Computed values

[HSE06 on r2SCAN geometries] indium zinc oxide (amorphous, 5 In per 1 Zn), Zn atom (neighbours O at 1.89, 1.90 and 2.12 Å; nearest metal In at 2.88 Å; 1.79 Å from the defect) at an O vacancy (charge +1; the missing O was bonded to 1 In and 2 Zn; nearest metals Zn at 1.8 Å, In at 2.0 Å, Zn at 2.3 Å, In at 3.1 Å and In at 3.6 Å) (remark: a learned potential made the glass; it may ionize in a larger cell; this form is never the stable one in HSE06): site-projected s spin magnetisation (PAW sphere) = 0.050 electrons, spin-up minus spin-down p occupancy of the atom's PAW sphere = 0.054 electrons, d-projected spin population within the atomic PAW sphere = 0.006 electrons
[HSE06 on r2SCAN geometries] low-density a-InGaZnO4 model with ρ = 4.75 g·cm⁻³, O atom (neighbours Zn at 1.97 Å (which has 3 O), Zn at 2.06 Å (4 O), In at 2.13 Å (5 O), In at 2.28 Å (5 O); 5.88 Å from the defect) at an O vacancy (charge +1; the missing O was bonded to 2 In, 1 Ga and 1 Zn; nearest metals Ga at 1.9 Å, Zn at 2.4 Å, In at 2.7 Å, In at 2.8 Å and Zn at 3.4 Å) (remark: a learned potential made the glass; this form is never the stable one in HSE06): site-projected s spin magnetisation (PAW sphere) = 0.006 electrons, spin-up minus spin-down p occupancy of the atom's PAW sphere = 0.071 electrons